First-principles data

r²SCAN+rVV10 run on CH₂ adsorbate on a hydroxylated monoclinic HfO₂(-111) surface with terminal and bridging OH coverages of 2.3 and 2.3 per nm², respectively, 0.76 intact molecules per nm² (remark: not checked against measurements; at best metastable, as a reacted form is lower in r2SCAN+rVV10; a bond of the surface opens) finished: adsorption energy (negative if bound) = -2.62 eV
PBE0-D3(BJ)/SMD//B3LYP-D4 run on cleavage of the Si–Si bond in the Si cluster model Si(SiH₃)₂(OH)-SiH₃ by aqueous F⁻, associative attack at 1 molar etchant, with 3 more water molecules included explicitly (remark: this method missed its lab check; the change with temperature is unreliable) finished: log10 of the Eyring rate per bond in s⁻¹ (80 °C, 1 mol/L of etchant) = 0.0